Calculated properties

Q: What does binary-encounter-Bethe (BEB) theory on Hartree-Fock orbitals with an ωB97M-V threshold give for gaseous Si(OMe)3(OiPr) (name: isopropoxytrimethoxysilane) (remark: this method missed its lab check)?
A: The σ_max (total electron-impact ionization) is 23.8 Å².

Task: estimate the HSE06 on r2SCAN geometries result for an O atom (bonded to 3 Ga at 1.91 to 1.93 Å) in amorphous Ga-Zn oxide (Ga:Zn = 2:1) (defect-free, quenched sample 8) (remark: such values missed their lab check; a learned potential made the glass).
Answer: ¹⁷O NMR quadrupolar coupling parameter C_Q 6.41 MHz